Simulation summary

Cs2PbSnI6 in P4/mmm, #123 / PBE / crystallographic density D_x 4.378 g/cc / average nearest-neighbor distance 3.423 Å / length of lattice vector a 6.355 Å / c-axis lattice parameter 12.71 Å / average distance between I and its 2 nearest neighbours 3.177 Å
NaIn2 (10-11) surface in P6/mmm, #191, 5.5 Å thin film / PET-OMat-S (machine-learned potential) / surface energy γ 0.28 J m-2
HfNi, film with its surfaces parallel to the (001) planes, ~10 Å thick, outermost Hf replaced by Zr / PBE / work function 3.93 eV
ScNbSi2 in Pmn2_1, #31 / PBEsol (remark: without LO-TO splitting) / highest optical phonon frequency at Γ 431 cm⁻¹
Ga2CS (11-20) surface in R3m, #160, 3.5 Å thin film / HSE06@PBE / theoretical smallest direct gap 2.671 eV
Sn2Si3C2Ge3 in Cm, #8, neutral Ge antisite on the Sn site (4-fold site), 30-atom cell, μ_i = μ_i(pure element) / PET-OMAD-S (machine-learned potential) / formation energy -0.56 eV
Pt2Si in I4/mmm, (100) surface, 5.9 Å film / PBE / work function 4.99 eV; vs measured: Pt2Si (I4/mmm): work function 5.6 eV
Cd2AsPSe6 in R3, #146 / optB88-vdW / E_form -0.25 eV/atom
WSTe in R3m, sheet, 1 layer / PBE+D3(BJ) / cleavage energy 0.67 J m-2
LiGaSe2 in R3m, #160, neutral Se vacancy (next to 1 Ga and 3 Li), 28-atom cell, μ_i = μ_i(pure element) / PET-OMat-S (machine-learned potential) / formation energy 1.15 eV
ordered In0.5Al1.5O3 in R3, #146, neutral Al vacancy (site 1 of 3), 40-atom cell, μ_i = μ_i(pure element) / WC (remark: doubtful: it includes the strain energy of another functional's geometry) / formation energy 12.04 eV
HgSiN2 (11-20) surface in P3m1, #156, 4.7 Å thin film / LDA (remark: doubtful: the cells may differ in a second way, such as a distortion that only some of them made, so their differences needn't come from the stated change) / electron affinity (EA) 5.30 eV
PbFCl-type ZrOS (100) surface, 14.4 Å thin film / PBEsol0 / theoretical smallest direct gap 2.783 eV
CoNiAl (11-20) surface in P3m1, #156, 6.5 Å thin film / PBEsol / average nearest-neighbor distance 2.367 Å / z_max − z_min of the slab's atomic positions 5.603 Å / shortest interatomic distance d_min 2.327 Å
NaLaTi2O6 in Amm2, #38 / PBE0 / theoretical band gap 4.35 eV
ordered Mg0.5Cd0.5Te in R3m, #160 / PBE0 / theoretical maximum gap around the Fermi energy 2.826 eV / theoretical gap between the highest occupied and lowest unoccupied levels 2.826 eV
CaZn2Sb2 in P-3m1 / SevenNet-l3i5 (machine-learned potential) / E_form -0.45 eV/atom
β-GaSe, two-dimensional crystal, 1L / MS2 (remark: doubtful: it includes the strain energy of another functional's geometry) / E_form -0.58 eV/atom
cubic PdSe2, I at the Se position, site fraction 1/16 / r2SCAN / length of lattice vector a 6.274 Å / average distance from the impurity site to the 4 nearest atoms 2.821 Å / relative change in volume per atom 1.771 %
InAl5N6 in P3m1, neutral Al-on-In antisite, 48-atom cell, from the pure elements / PBEsol / formation energy -3.75 eV
ordered K0.5Na0.5Au in P4/mmm, #123 / RPBE / volume 28.5 Å3/atom
Co2Al5 in C2/m / AM05 / electronic density of states near the Fermi level (within about 0.2 eV) 0.410 states/eV per atom
TaNbC in P3m1 / PBE / volume 14.1 Å3/atom
MoSeTe in P-3m1, #164, two-dimensional crystal, layer count 2 / HSE06@PBE / valence band maximum below the vacuum level 5.55 eV
PtPdGeSi (010) surface in P2_1/m, #11, 5.4 Å thin film / PBEsol / average nearest-neighbor distance 2.410 Å / z_max − z_min of the slab's atomic positions 3.695 Å / shortest interatomic distance d_min 2.378 Å
YAgTe2 (100) surface in P-42_1m, #113, 10.4 Å thin film / HSE06 / theoretical band gap 1.22 eV
CoMoSi4 in Cmmm, #65 / LDA / electronic density of states near the Fermi level (within about 0.4 eV) 0.636 states/eV per atom / max. atomic spin moment m_s 0.003 μ_B
GaAlS3 (010) surface in Cc, #9, 12.8 Å thin film / PW91 / valence band maximum below the vacuum level 6.29 eV
YAl3O6 in C2/m, #12, neutral O vacancy (next to 3 Al), cell size N_atoms = 30 / HSE06@PBE / theoretical maximum gap around the Fermi energy 3.080 eV / theoretical gap between the highest occupied and lowest unoccupied levels 3.080 eV
MnFe (110) surface in Pm-3m, #221, 3.9 Å thin film / r2SCAN / total magnetic moment per atom 3.32 μ_B/atom
La, film with its surfaces parallel to the (0001) planes, ~12 Å thick, outermost La replaced by Sm / PBEsol / theoretical band gap 0.00 eV
ordered GaAs0.8Sb0.2 in R3m, #160 / PBEsol / E_form -0.25 eV/atom